DFT results

TaTi$_{3}$Zn$_{2}$Si$_{2}$ in C2/m
functional: PBEsol
DOS within ~0.4 eV of E$_{F}$: 0.642 states/eV per atom
energy relative to the ordered Fmm2 structure: -11.01 meV/atom